Calculated properties

LDA gives In on the W site (In_W) in NbWS₄ (space group P-3m1) (25% In) (remark: doubtful) an electronic density of states near the Fermi level (within about 0.4 eV) of 0.426 states/eV per atom.

vdW-DF-cx predicts that Ti₃W (space group Fm-3m) has an electronic density of states near the Fermi level (within about 0.4 eV) of 1.790 states/eV per atom.

PBE predicts that a neutral In-on-Te antisite (In_Te) in rock-salt indium monotelluride (32-atom cell) has an electronic density of states near the Fermi level (within about 0.4 eV) of 0.393 states/eV per atom.

r2SCAN predicts that a neutral vanadium interstitial in NbVMo₂S₈ (space group P-6m2) (36-atom cell) has an electronic density of states near the Fermi level (within about 0.4 eV) of 0.331 states/eV per atom, a spin polarization near the Fermi level of 1.81 %, a total spin moment m_s of the cell of 4.759 μ_B and a largest single-site spin moment (m_max) of 1.856 μ_B.